| formula | symmetry | theory | result | expt. |
|---|---|---|---|---|
| orthorhombic TcO3 | No. 47 | DFT-r2SCAN | volume 13.6 Å³/atom | - |
| cubic MoMgLi6O6F2 | No. 225 | DFT-HSE06 | calculated least direct gap 3.96 eV | - |
| V3Sn | Cmcm | DFT-r2SCAN | formation energy -0.10 eV/atom | V3Sn (cubic, Pm-3n): formation enthalpy -66.9 kJ/mol (298 K) |
| monoclinic AlBaF5 | No. 15 | DFT-r2SCAN | density 4.39 g/cm³; energy above competing phases 44 meV/atom; cohesive energy 5.46 eV/atom | AlBaF5 (α, orthorhombic, P212121): density 4.53 g/cm³ (powder) |
| YBi3Fe4O12 | Pm | r2SCAN+U | largest atomic moment 3.94 μB; magnetisation 0.00 T; lead of parallel spins over the best other order -197 meV per magnetic atom | - |
| NaLiBa2H6 | P4mm | DFT-r2SCAN | net magnetic moment 0.00 μB/atom | - |
| orthorhombic InCa3As3 | No. 62 | DFT-r2SCAN | density 4.21 g/cm³; energy above competing phases -16 meV/atom; cohesive energy 3.66 eV/atom | - |
| Ca2Co3Zn14 | R-3m | DFT-r2SCAN | largest atomic moment 1.38 μB; magnetisation 0.17 T; size of the spin polarisation at Fermi level 34 %; lead of parallel spins over the best other order 36 meV per magnetic atom | - |